Simulation summary

Compound, Symmetry, Case, Method, Remark, Substitutional energy [eV]
CuTiGe, No. 139, "Al(Ge) defect, 1 out of 18", SG4, doubtful: it includes the strain energy of another functional's geometry, 1.08
Mg3NiO4, No. 221, "Bi(Ni) defect, 1 out of 8", HSE, doubtful: it includes the strain energy of another functional's geometry, 6.81
SrSn2Te3, No. 12, "S(Te) defect (site 1 of 2), 1 out of 15", r2SCAN-L, doubtful: it includes the strain energy of another functional's geometry, -0.57
SrSnO3, No. 74, "C(O) defect (3-fold site), 1 out of 18", r²SCAN, -, 7.74
HfSe, No. 109, "Bi(Hf) defect, 1 out of 18", r²SCAN, -, 4.24
Mg3V2O8, No. 64, "Cr(Mg) defect (site 1 of 2), 1 out of 6", GGA-PBEsol, -, 2.75
ordered Sc1.5Al0.5N, No. 194, "O(N) defect, 1 out of 16", HSE, -, -2.22
ZrGaAl2, No. 123, "Sc(Zr) defect, 1 out of 8", HSE, doubtful: it includes the strain energy of another functional's geometry, -0.08
CuIn, P63/mmc, "Cd substituting for In, 1 in 12", r2SCAN+D3(BJ)+SOC, doubtful: it includes the strain energy of another functional's geometry, -0.02
Lu3ScO6, R-3, "Cd substituting for Sc (site 1 of 2), 1 in 4", TM, doubtful: it includes the strain energy of another functional's geometry, 8.10
1T-TiS2, No. 164, "Ru(Ti) defect, 1 out of 9", PET-OMat-S (machine-learned potential), doubtful: it includes the strain energy of another functional's geometry, 3.15
Mn2CoIn, F-43m, "Ni substituting for Co, 1 in 8", GGA-PBEsol, doubtful, -0.16
SrCaAuN, P21/m, "Ba substituting for Ca, 1 in 8", HSE, -, 1.07
weberite Na2NiGaF7, -, "Zn(Na) defect (site 1 of 2), 1 out of 8", GGA-PBEsol, not the ground state, 3.43
TiMo3S4Se4, No. 156, "Cl(S) defect (site 1 of 4), 1 out of 16", rVV10, -, 0.88
AlB2-type YB2, No. 191, "Na(Y) defect, 1 out of 8", HSE, doubtful: it includes the strain energy of another functional's geometry, 3.25